First-principles data

DD-PBE0 on HSE06 geometries gives Cr on Sn's site in rutile SnO2 in P42/mnm (charge 0, spin 1, about D2h symmetry) a net spin magnetization summed over all Cr sites of 2.04 electrons, a net spin magnetization summed over all O sites of -0.07 electrons and a net spin magnetization summed over all Sn sites of 0.03 electrons.